DFT results

Within ωB97M-V//ωB97X-D3(BJ), gaseous ScCl2(OtBu) (name: (tert-butoxo)dichloroscandium) is found to have an O 2p character of the orbital vacated on vertical ionization of 53 %, a C 2p character of the orbital vacated on vertical ionization of 25 %, a Cl 3p character of the orbital vacated on vertical ionization of 12 %, a H 1s character of the orbital vacated on vertical ionization of 4 % and a r_rms of the orbital vacated on vertical ionisation of 2.0 Å.